DFT results

Q: What does SCAN give for NaCl-type potassium iodide?
A: The compression modulus is 13 GPa.
Experiment gives it a bulk modulus of 12.4 GPa (NaCl type, mean cation polyhedral modulus, equals crystal's by symmetry).

Task: estimate the HSEsol result for potassium metagermanate [C2/c].
Answer: calculated band gap 4.10 eV